DFT results

formula & symmetry & case & theory & result \\
\hline
ScPtNiSn & F$\bar{4}$3m & - & DFT-HSE06 & density of states within about 0.2 eV of the Fermi energy 0.386 states/eV per atom; mean carrier speed at the Fermi energy 6.329 10⁵ m/s \\
(11$\bar{2}$0)-oriented Ti$_3$NiS$_6$ surface & R$\bar{3}$ & 11.5 Å film & DFT-PBEsol & γ$_{surf}$ 0.72 J/m² \\